According to HISS, the complex formed by an interstitial O atom and an interstitial F atom in c-Si (net spin 1 μB at charge 0 and 0 μB at charge -1, in a metastable form at charge 0) (remark: one charge is never the lowest (negative U); such values missed their lab check) has an E$_{em}$ for electron capture at q = 0 (vertical, if radiative) of 0.34 eV and an E$_{abs}$ for hole photoemission to the valence band from q = 0 (vertical) of 1.08 eV.